DFT results

Na$_6$GeWO$_8$ (P2), lattice fixed to that of Na$_6$SnWO$_8$
functional: HSE
calculated smallest valence-to-conduction band gap at the same k-point: 4.601 eV

CaMnFeAs$_2$ (I-4m2)
functional: LAK
net spin moment: 1.18 Bohr magnetons per atom

Mg$_3$ZnS$_3$Se (Pmm2), biaxially strained by -1% in the (001) plane
functional: WC
strain energy per atom: 0.762 meV per atom
mean in-plane stress (negative in compression): -0.539 GPa

In$_2$AlP$_3$ (P3m1), lattice fixed to that of In$_2$AlAs$_3$
functional: HSE06@PBE
calculated smallest valence-to-conduction band gap at the same k-point: 1.266 eV

VCoP2S6 (C2)
functional: rVV10
⟨d⟩ from the Co site to its 6 NNs: 2.513 Å

TlNbSe$_2$Te$_2$ (P-6m2)
functional: rev-vdW-DF2
D(E) averaged from about 0.2 eV below to about 0.2 eV above E$_F$: 1.097 states/eV per atom

LaZn (Pm-3m)
functional: GGA-PBEsol
remark: without LO-TO splitting
maximum zone-center phonon frequency (no LO-TO splitting): 123 cm^-1

PtNi$_3$Ge$_2$Si$_2$ (Pm), at a pressure of 3 GPa
functional: GGA-PBEsol
D(E) averaged from about 0.2 eV below to about 0.2 eV above E$_F$: 0.323 states/eV per atom

ordered TaSi$_{0.5}$Ge$_{0.5}$ (Pmmm)
functional: GGA-PBEsol
lowest zone-center optical phonon frequency (negative if imaginary): -88.90 cm^-1

ZrSiCSn (Pmn2$_1$), lattice fixed to that of GeSiCSn
functional: DFT-LDA
D(E) averaged from about 0.2 eV below to about 0.2 eV above E$_F$: 0.454 states/eV per atom

hexagonal sodium antimonide (P6$_3$/mmc), biaxially strained by +1.6% in the (0001) plane
functional: RPBE
lowest zone-center optical phonon frequency (negative if imaginary): 37.58 cm^-1

CaCu5-type LaCu$_5$ (P6/mmm)
functional: GGA-PBEsol
density: 8.319 g/cm3
average nearest-neighbor distance: 2.575 Å
cell parameter a: 5.103 Å
lattice parameter c: 4.041 Å
⟨d⟩ from the La site to its 18 NNs: 3.152 Å
observed: a = 5.17, c = 4.12 Å (Zn5Ca type)

Pt$_7$PdGeSi$_7$ (Pm), uniaxial strain ε = -0.75% along [001]
functional: SevenNet-0 (machine-learned potential)
average volume per atom: 15.6 Å^3/atom

4H-silicon carbide, uniaxial strain ε = +2.4% along [1-100]
functional: CHGNet 0.3.0 (machine-learned potential)
strain energy per atom: 3.056 meV per atom
σ (uniaxial, tension positive): 4.307 GPa

NiAlF5 (C2/m)
functional: CHGNet 0.3.0 (machine-learned potential)
average volume per atom: 11.7 Å^3/atom

ordered Sc$_{0.25}$In$_{0.75}$N (Pm-3m)
functional: GGA-PBEsol
average volume per atom: 12.2 Å^3/atom

MgY$_2$GeS$_6$ (P-6m2), at a pressure of 2 GPa
functional: DFT-LDA
average volume per atom: 21.8 Å^3/atom

TaPd (P4/nmm)
functional: PET-OMAD-S (machine-learned potential)
average volume per atom: 16.1 Å^3/atom

MgZn$_4$S$_3$Se$_2$ (R3m), uniaxial [1-100] strain of +2.4%, laterally clamped
functional: GGA-PBE
calculated smallest valence-to-conduction band gap at the same k-point: 1.329 eV

Li5PO (F-43m)
functional: MACE-MPA-0 (machine-learned potential)
remark: without LO-TO splitting
maximum zone-center phonon frequency (no LO-TO splitting): 846 cm^-1

Li$_2$FeCoP$_2$ (P-4m2)
functional: PET-OMat-S (machine-learned potential)
lowest zone-center optical phonon frequency (negative if imaginary): 232.7 cm^-1

ordered Sc$_{0.5}$In$_{0.5}$N (P4/mmm)
functional: GW (G0W0 from LDA)
calculated smallest valence-to-conduction band gap at the same k-point: 1.748 eV

scheelite-type sodium perrhenate
functional: GGA-PBEsol
average volume per atom: 13.9 Å^3/atom

ScZn2S3F (P-6m2)
functional: PET-MAD-S 1.6 (machine-learned potential)
remark: without LO-TO splitting
maximum zone-center phonon frequency (no LO-TO splitting): 420 cm^-1

InGa$_3$AlN$_5$ (Cm)
functional: GGA-PBE
remark: doubtful
direction-averaged hole mass m$_h$ (harmonic mean): 0.381 m₀

BiFe$_2$SbO$_6$ (Cm), biaxially strained by -2% in the (100) plane
functional: GGA-PBE
largest single-site spin moment (m$_{max}$): 3.907 μ_B
strain energy per atom: 5.451 meV per atom
mean in-plane stress (negative in compression): -2.813 GPa

ordered GaAs$_{0.75}$P$_{0.25}$ (Pmm2)
functional: GGA-PBEsol
average volume per atom: 22.0 Å^3/atom

KNaI2 (R-3m)
functional: GGA-PBEsol
Debye temperature from elastic constants: 144.0 K

Ti$_3$CN$_2$ (P-3m1), +1.5% (0001) biaxial strain, out-of-plane dimension fixed
functional: GGA-PBE
average nearest-neighbor distance: 2.147 Å
d$_{min}$(C–first shell): 2.152 Å
maximum first-shell bond length around carbon: 2.152 Å

WGeO4 (Pnna)
functional: r²SCAN
cell parameter a: 5.547 Å
lattice parameter b: 11.42 Å
lattice parameter c: 4.987 Å
density: 6.740 g/cm3
average nearest-neighbor distance: 1.866 Å
minimum distance from W to any other atom: 1.808 Å

TiSiO4 (P2), -1% biaxial strain in the (001) plane
functional: GGA-PBEsol
calculated bandgap: 4.01 eV

TiIrGe$_2$ (Pmn2$_1$)
functional: GGA-PBEsol
density: 10.10 g/cm3
average nearest-neighbor distance: 2.508 Å
cell parameter a: 3.717 Å
lattice parameter b: 5.590 Å
lattice parameter c: 6.095 Å
⟨d⟩ from the Ir site to its 6 NNs: 2.585 Å